First-principles data

At the r2SCAN+rVV10 level, H/β-Si3N4(0001) (6.0 OH nm⁻², 6.0 NH nm⁻²) (coverage of 0.67 nm⁻²) (remark: the surface is metastable, as it has a lower form) shows an E_def(surface) of 0.00 eV, an interaction energy of the deformed adsorbate and surface of -0.12 eV, a nonlocal dispersion contribution to the adsorption energy of -0.05 eV, a change in vibrational zero-point energy (ZPE) due to adsorption of 0.04 eV and a maximum adsorbate vibrational wavenumber (harmonic approximation) of 256 cm-1. According to HSE06 on r2SCAN geometries, an O atom (neighbours Ga at 1.84 Å (which has 4 O), Ga at 1.88 Å (4 O), Zn at 2.02 Å (5 O); H at 2.22 Å; 2.22 Å from the defect) at interstitial H (charge 0; as H on metal; nearest metals Zn at 1.7 Å, Zn at 2.3 Å, Ga at 2.9 Å, Ga at 3.2 Å and Ga at 3.3 Å) in a-InGaZnO (In:Ga:Zn = 3:2:1) (remark: a learned potential made the glass; the structure isn't a minimum in HSE06; this form is never the stable one in HSE06) has an integrated s spin density within the atom's PAW sphere of 0.006 electrons and a p-electron spin moment of the atom within its PAW sphere of 0.088 electrons. At the r2SCAN+rVV10 level, HfO2 in the P21/c phase with Zr/(total cations) = 50% and the dopants filling adjacent cation sheets one at a time perpendicular to the polar cell's a axis (relaxed lattice, Hf16Zr16O64 simulation cell) shows a mean static relative permittivity at constant strain of 18.5, a minimum principal static dielectric constant (clamped, constant strain) of 15.1, an ε_2^S (static, ε_1^S ≤ ε_2^S ≤ ε_3^S, principal values) of 19.4 and a maximum principal value of the clamped static dielectric tensor (constant strain) of 21.1. According to r2SCAN on r2SCAN+rVV10 geometries, a Hf atom (in C6H18HfN3; bonded to 3 N, and to 3 N of the surface) of the adsorbed product of the step N-H* + Hf(NMe2)4 → N-Hf(NMe2)3* + HNMe2 on TiN(111), with a full layer of NH in the places of the next N (coverage 1.08 per nm²) (remark: an idealized termination; the product may have lower forms) has a ground-state Bader charge of Hf of 2.42 e, a Bader charge of Hf with the core hole (hole charge included) of 2.38 e and a gain in QTAIM electron population of the adsorbate due to the core hole (exaggerates the charge transfer) of 0.73. According to r2SCAN with HSE06 band edges, interstitial Co in monoclinic hafnium(IV) oxide (remark: a lower state may be missing) has a ZPL (h⁺ capture at q = +1) of 3.00 eV, a lattice reorganization energy λ (h⁺ capture, initial q = +1) of 1.15 eV, an average vibrational quantum for hole capture by a center of charge +1 of 62 meV, a lower bound on the HR factor for hole capture at charge +1 of 18.6, a classical hole capture barrier (q = +1) of 0.74 eV and an emission FWHM at 300 K for hole capture in charge state +1 of 0.69 eV. According to transition-state theory on rev-vdW-DF2//r2SCAN+rVV10, the reaction O-H* + RuO4 → O-RuO3(OH)* at a full inhibitor layer of 2,2,6,6-tetramethyl-3,5-heptanedione (enol) (bound by Hthd + OH* → C11H19O2* + H2O; 1.4 per nm²) on amorphous SiO2 with 4.1 OH per nm² (1.45 nm² cell, gas at 10 Pa) (remark: not checked against measurements; one patch of a glass that a learned potential made; the reference layer relaxed to a lower form; the slab has a lower form; with estimated vibrations) has a log k (base 10, k in s⁻¹) for the surface reaction from the adsorbed state at 250 °C of -1.1. According to ωB97M-V//ωB97X-D3(BJ), gaseous Mn(OH)(CO)3 (name: tricarbonyl(hydroxo)manganese) has a Mn 3d character of the orbital vacated on vertical ionization of 74 %, an O 2p character of the orbital vacated on vertical ionization of 16 %, a C 2p character of the orbital vacated on vertical ionization of 8 % and an RMS radius of the orbital vacated by vertical ionization of 1.4 Å. According to r2SCAN meta-GGA, an extra aluminum atom in porous organosilicate glass (SiCOH) with a 2:3 methyl-to-Si ratio (net charge 0, mean of the cells) (remark: the glass is a bond-switching model) has a q_Bader(Al) at the migration saddle of 1.12 e, a transition-state total magnetic moment for migration of 1 μB, a d_min(Al–X), X = any atom, migration saddle point of 1.84 Å and a distortion energy of the amorphous matrix at the saddle point for migration of 4.85 eV. According to ωB97M-V//ωB97X-D3(BJ), gaseous GaMe(OH2) (name: aqua(methyl)gallium) (remark: not checked against measurements; more diffuse functions might bind the anion more; the ion is at best metastable) has an anion VDE (anion is a weakly bound complex of fragments) of 0.20 eV. According to r2SCAN+rVV10, wurtzite GaN with Ca on 4.17% of the cation sites and Si on 4.17% of the cation sites (stress-free, one quasi-random Ga44Ca2Si2N48 cell) has a mass density ρ of 5.871 g cm⁻³, an effective polar phonon wavenumber perpendicular to c of 551 cm-1 and an effective polar phonon frequency (∥ c) of 529 cm-1. At the r2SCAN+rVV10 level, an isolated slab with 3 metal-atom layers built from bulk ferroelectric Pca21 ZrO2 in the (111) orientation (polarization along c, 1 F⁻ adsorbed on the positive surface and 1 O replaced by F on the negative surface per 46 Å² cell) (remark: not checked against measurements) shows an average M–O_4c bond length on the positive polar face of 2.20 Å and a mean Bader charge q_B of μ_4-O at the surface on the positive side of the polarization of -1.35 e. At the r2SCAN meta-GGA level, Zn at the (20-21)[1-210] symmetric tilt grain boundary in hcp Ru (substituting for Ru 1.3 Å from the boundary plane, one solute atom per 0.72 nm²) (remark: this method missed its lab check) shows an energy of the segregated solute minus that of the solute on a substitutional site in bulk Ru of -0.48 eV. At the LAK on r2SCAN+rVV10 geometries level, P-substituted 2H-MoSe2 (P63/mmc, 2.08% of Se replaced, N_P = 6.7×10²⁰ cm⁻³) (layered bulk, neutral dopants in a periodic supercell, undoped r2SCAN+rVV10 lattice parameters, without SOC) (remark: not checked against measurements) shows a free-hole density normalized to the dopant density (p/N_dop) of 1. According to r2SCAN meta-GGA, a Zn atom (bonded to 5 O; 3.69 Å from the defect) at an O vacancy holding one H (charge -1; as H on metal; the missing O was bonded to 1 In and 3 Zn; nearest metals Zn at 1.8 Å, Zn at 2.1 Å, In at 2.2 Å, Zn at 2.4 Å and Zn at 3.3 Å) in amorphous In-Zn oxide (In:Zn = 1:1) (remark: not checked against measurements; a learned potential made the glass; it may ionize in a larger cell; metals trap two of the electrons, and in HSE06 such forms are almost never as stable as charge +1; without the cell's charged background, about 0.2 eV higher per unit of positive charge; with the core hole its sign may differ) has an initial-state Zn 1s core-level shift (CLS) from the mean Zn binding energy in the defect-free film of -0.29 eV and an initial-state contribution to the Zn 1s binding energy shift, referenced to the same atom with no defect present of 0.09 eV. According to optB88-vdW//r2SCAN+rVV10, the reaction [C4H7O]* + Ru(tmm)(CO)3 → [C4H7O]Ru(tmm)(CO)2* + CO (Ru(tmm)(CO)3 = tricarbonyl(trimethylenemethane)ruthenium) at a full inhibitor layer of butanal (bound by butanal → C4H7O* + H*; 3.8 per nm²) on clean C54-TiSi2(001) (1.57 nm² periodic slab model) (remark: not checked against measurements; the slab has a lower form) has a final-state energy with products adsorbed, relative to reactants at infinite separation of -0.13 eV and a reaction energy between isolated reactants and isolated products of 0.80 eV. According to r2SCAN meta-GGA, ordered Se-for-Si substitution (1 per 16 Si sites) in elemental silicon [Fd-3m] (charge-neutral Si15Se cell with F-43m symmetry, under [111] uniaxial tensile stress, remaining stresses zero) has a transverse strain perpendicular to the loading direction and to [1-10] at 1% tensile strain of -0.3 %, a transverse strain perpendicular to the loading direction and to [1-10] at 2.5% tensile strain of -0.7 %, a transverse strain perpendicular to the loading direction and to [1-10] at 3.1% tensile strain of -0.8 %, a transverse strain perpendicular to the loading direction and to [1-10] at 3.8% tensile strain of -0.9 % and a transverse strain perpendicular to the loading direction and to [1-10] at 4.1% tensile strain of -1.0 %.